Relaxed structures from a DFT study of a free-standing (100) film of 2 cation layers cut from α-PbO2-type (Pbcn) GeO2; indexed on a 4.3 × 5.3 × 4.8 Å cell, bare

They can include metastable forms, forms that only their symmetry keeps from distorting, and reference structures, such as a clean host or a free molecule. Many lattices were held, and may come from another functional. Learned potentials proposed many of the starting structures, and made any amorphous part.

A film (4 Ge and 8 O atoms), relaxed in r2SCAN+rVV10:
12
Lattice="4.773 0 0 0 5.3237 0 0 0 18.1" pbc="T T F"
O 0.294 0.346 6.991
O 2.681 4.981 6.991
Ge 3.681 0.599 8.058
Ge 1.294 4.729 8.059
O 4.386 2.069 8.829
O 2 3.259 8.83
O 1.999 0.597 9.271
O 4.386 4.731 9.27
Ge 1.294 2.067 10.042
Ge 3.681 3.261 10.041
O 2.681 2.321 11.109
O 0.294 3.009 11.109
